Simulation summary

With DFT (r2SCAN), we obtain for Nb2Ru3In (#123) an elastic stiffness constant C11 of 293 GPa, an elastic stiffness constant C12 of 211 GPa, an elastic stiffness constant C13 of 152 GPa, an elastic stiffness constant C33 of 322 GPa, an elastic stiffness constant C44 of 85.3 GPa and an elastic stiffness constant C66 of 100 GPa.

With hybrid DFT (HSE06), we obtain for K3EuSb2O6 (#164) a calculated smallest direct band-gap energy Eg,dir of 3.01 eV.

Calculations on KCoS2 (P-3m1) with DFT (r2SCAN) yield a shortest Co–S distance of 2.31 angstrom and a shortest K–S distance of 3.11 angstrom.

Calculations on Co6OF11 (#8) with r2SCAN+U yield a K0 of 119 GPa.

With DFT (r2SCAN), we obtain for La6Mg2CoRu (#225) a reflectivity (450 nm) of 43 %, a reflectivity (550 nm) of 56 %, a reflectivity (633 nm) of 58 % and a reflectivity (650 nm) of 58 %.

Calculations on Y2RhPt (#38) with DFT (r2SCAN) yield a DOS at the Fermi level of 0.52 per eV per atom.

With DFT (r2SCAN), we obtain for Mg8ZnGa2 (#12) a worst-axis resistivity scaling figure of merit ρ0 × λ of 16.4 ×10⁻¹⁶ Ω m².

With DFT (r2SCAN), we obtain for Y5Cu2Bi (#140) a n(Y 4d) per atom summed over filled states of 2.1, a DOS-weighted average of E − EF over occupied Y 4d states of -1.52 eV, a n(Cu 3d) per atom summed over filled states of 9.7, a DOS-weighted average of E − EF over occupied Cu 3d states of -3.17 eV, a n(Bi 6s) per atom summed over filled states of 1.6 and a DOS-weighted average of E − EF over occupied Bi 6s states of -11.36 eV.